Simulation summary

HSE06 run on CdBiO2I (space group I4mm, No. 107) finished: E_form = -1.02 eV/atom
PBEsol run on yttrium cobalt silicide YCoSi (space group P4/nmm, No. 129) finished: E_form = -0.82 eV/atom
PET-OMat-S (machine-learned potential) run on Cs2PuBr3Cl3 (space group P1, No. 1) finished: E_form = -1.97 eV/atom
PBEsol+D3(BJ) run on magnesium cadmium tin antimonide MgCdSn2Sb4 (space group I-4, No. 82) finished: E_form = 0.02 eV/atom